Computed values

r2SCANh+SOC predicts that Ga7AlAs7P in R3m has a computed band gap of 1.6 eV. HSE06 predicts that RuAuBi2O6 in R3 has a net spin moment of 0.3 μ_B/atom. r2SCAN+rVV10 predicts that NbPd2Al in P4/mmm has a volume of 15 Å³ per atom. AM05 predicts that Mg5Se4Te in R3m has a computed minimum direct energy gap of 1.550 eV. HSE06 predicts that BaC2 (barium carbide) in C2/m has a computed band gap of 3.4 eV. SevenNet-0 (machine-learned potential) predicts that MgTiPt6 in P4/mmm (remark: without LO-TO splitting) has a top zone-centre optical mode of 242 cm-1. r2SCAN gives Sc3ZrCu2 in P4/mmm (+2.4% (001) biaxial strain, out-of-plane dimension fixed) a DOS near EF (about ±0.2 eV) of 0.871 states/eV per atom, a strain energy Es of 13.40 meV atom⁻¹ and a mean in-plane normal stress in the tension-positive convention of 4.352 GPa. HSE06 predicts that Pt5AgSi in P4/mmm has a computed band gap of 0.0 eV.